Simulation summary

| compound | system | functional | result |
|---|---|---|---|
| bare buckled-dimer Ge(100)-p(2×2) + F (15.6 nm⁻²) | recoil ejection of F from the surface, one trajectory with 6.694 eV imparted along the outward normal to the topmost atom, F, held to the surface by 1 F-Ge bond, 1.28 nm² surface cell at 0 K | r2SCAN molecular dynamics | vertical rise Δz of F at 6.74 fs 0.54 Å; vertical rise Δz of F at 14.52 fs 1.06 Å; vertical rise Δz of F at 23.94 fs 1.57 Å; vertical rise Δz of F at 35.11 fs 2.05 Å; vertical rise Δz of F at 47.77 fs 2.52 Å; vertical rise Δz of F at 63.93 fs 3.04 Å |
| rearranged form of bare monoclinic HfO2(001), then modified (O replaced by 2 F: 8.5 per nm²) | recoil ejection of F from the surface, kick along the outward normal to the F atom, which has 3 F-Hf bonds to the surface and lies 2.54 Å below the highest atom, 1.06 nm² cell at 0 K, one trajectory after a recoil of 16.88 eV | r2SCAN molecular dynamics | vertical rise Δz of F at 45.11 fs 3.51 Å; vertical rise Δz of F at 58.26 fs 4.03 Å; vertical rise Δz of F at 72.76 fs 4.54 Å; vertical rise Δz of F at 88.09 fs 5.05 Å |